Computed values

At the optB88-vdW level, cubic RhY [No. 221] (on the lattice of RhIn) (remark: doubtful) shows an average DOS within approximately ±0.2 eV of the Fermi level of 0.355 states/eV per atom and an average Fermi velocity of 3.998 10⁵ m/s.

According to HISS, tetragonal Pt3Ag [No. 139] has an average DOS within approximately ±0.2 eV of the Fermi level of 0.840 states/eV per atom and an average Fermi velocity of 4.070 10⁵ m/s.